Simulation summary

Hᵢ in zinc-blende ZnS (space group F4̄3m, no. 216) (with the pure elements as reservoirs) was studied in HSE06 (remark: not checked against measurements), where its defect formation energy at mid-gap equals 1.43 eV, its lowest-formation-energy charge state at midgap equals 1 e, its formation energy at the VBM for charge state +1 equals -0.26 eV and its formation energy at the VBM for charge state -1 equals 4.15 eV.
Within HSE06, Na_Al in luzonite Ga₀.₇₅Al₀.₂₅As (space group P4̄3m, no. 215) (an ordered alloy, with the pure elements as reservoirs) (remark: not checked against measurements) is found to have a defect formation energy at mid-gap of 2.68 eV, a lowest-formation-energy charge state at midgap of -2 e, a formation energy at the VBM for charge state 0 of 3.30 eV, a formation energy at the VBM for charge state -1 of 3.61 eV and a formation energy at the VBM for charge state -2 of 4.35 eV.
Within r2SCAN with HSE06 band edges, Pt on Ta's site in Ta3N5 (space group Cmcm) (on the 8f site with 6 N neighbours at a mean 2.09 Å, with the pure elements as reservoirs) (remark: not checked against measurements) is found to have a defect formation energy at mid-gap of 7.29 eV and a lowest-formation-energy charge state at midgap of -1 e.
H_Se in ordered Mg₀.₁₂₅Zn₀.₈₇₅Se (space group F4̄3m, no. 216) (an ordered alloy, on the 16e site with 3 Zn + 1 Mg neighbours at a mean 2.47 Å, with the pure elements as reservoirs) was studied in HSE06 (remark: not checked against measurements), where its defect formation energy at mid-gap equals 2.71 eV, its lowest-formation-energy charge state at midgap equals 1 e, its formation energy at the VBM for charge state +1 equals 1.46 eV and its formation energy at the VBM for charge state -1 equals 5.67 eV.